Sr2HfTaO6 (space group P4/mmm, tetragonal) | PBE | electronic DOS in a window of about ±0.2 eV centered on the Fermi energy: 0.239 states/eV per atom
HfZr (space group P-6m2, hexagonal), under biaxial strain of -4.5% in the (0001) plane, other dimensions fixed | LDA | electronic DOS in a window of about ±0.2 eV centered on the Fermi energy: 1.036 states/eV per atom | average electron speed at the Fermi level: 3.241 10⁵ m/s